Calculated properties

We ran RPBE on Rh self-diffusion along the Σ3 (112)[1-10] symmetric tilt grain boundary in fcc Rh (remark: the same calculation in r2SCAN missed its lab check) and found that its E_vf of Rh is 1.44 eV and its Rh self-interstitial formation energy is 2.61 eV.